Computed values

r2SCAN on r2SCAN+rVV10 geometries run on hydroxylated (-111) surface of monoclinic HfO2 with 2.3 terminal and 2.3 bridging OH groups per nm², surface Hf atom (bonded to 6 O, and to O of the adsorbate; 1.6 Å below the adsorbate-free surface's top heavy atom) beside intact adsorbed O3, coverage 0.76 per nm² finished: ground-state Bader charge of Hf = 2.67 e, QTAIM charge of Hf in the presence of the core hole, including the hole's charge = 2.81 e